DFT results

Q: What does GGA-PBE give for Fe2Co3Au3 intermetallic (Pmmm, no. 47)?
A: The total magnetic moment per atom is 1.4 μB per atom.

Q: What does PBE+U give for NaNiPO4 (Pnma)?
A: The total magnetic moment per atom is 0.0 μB per atom.

Q: What does GGA-PBE give for BaCaRu2O6 (barium calcium ruthenium oxide) (P4/mmm, no. 123) (remark: doubtful)?
A: The total magnetic moment per atom is 0.4 μB per atom.

Q: What does PBE+U give for CdCo2O3 (cadmium cobalt oxide) (P21/m, no. 11)?
A: The total magnetic moment per atom is 0.0 μB per atom.

Task: estimate the GGA-PBEsol result for VSn3S8 (vanadium tin sulfide) (P2/m, no. 10) (uniaxial strain ∥ [010]: -0.8%).
Answer: total magnetic moment per atom 0.1 μB per atom

Q: What does r²SCAN give for EuSn3 (Pm-3m) (remark: not the ground state)?
A: The total magnetic moment per atom is 1.7 μB per atom.

Task: estimate the PBE+D3(BJ) result for SSe5V2Zr (P3m1, no. 156) ((0001) biaxial strain, ε_∥ = -3.6%, ε_⊥ = 0).
Answer: total magnetic moment per atom 0.1 μB per atom

Q: What does PBE+U give for LiMnRhO4 (lithium manganese rhodium oxide) (Imma, no. 74)?
A: The total magnetic moment per atom is 0.4 μB per atom.

Q: What does GGA-PBE give for Ni2InSn (Pmm2)?
A: The total magnetic moment per atom is 0.0 μB per atom.

Task: estimate the GGA-PBEsol result for TiN (titanium nitride) (P-6m2, no. 187).
Answer: total magnetic moment per atom 0.2 μB per atom

Task: estimate the GGA-PBE result for CrMoO6 (chromium molybdenum oxide) (P4/mmm, no. 123).
Answer: total magnetic moment per atom 0.0 μB per atom

Task: estimate the GGA-PBE result for MnFeNi6 intermetallic (P4/mmm, no. 123) ([001] axis strained by +3.6%, remaining dimensions unchanged).
Answer: total magnetic moment per atom 1.2 μB per atom